{"formula": "MgCdSSe", "sg": "Cm", "case": "(010) slab, 4.2 Å film", "xc": "r²SCAN", "surface energy [J/m2]": 0.41}
{"formula": "strontium cobalt tantalum oxide Sr2CoTaO6", "sg": "Fm-3m", "case": "Ir at the Co position (IrCo), 1 in 4", "xc": "r²SCAN", "remark": "doubtful", "substitution energy [eV]": 3.01}
{"formula": "Mn-Pt-Ni compound Mn2Pt6Ni", "sg": "Fmmm", "xc": "HSE06", "remark": "not the ground state", "density of states within about 0.2 eV of the Fermi level [states/eV per atom]": 0.346, "spin polarisation near the Fermi level [%]": -4.25, "largest spin moment on one atom [μB]": 4.170}
{"formula": "yttrium nickel fluoride Y2NiF8", "sg": "C2/m", "case": "(001) slab, 8.6 Å film", "xc": "PBEsol+U", "remark": "doubtful: it includes the strain energy of another functional's geometry", "surface energy [J/m2]": 0.70}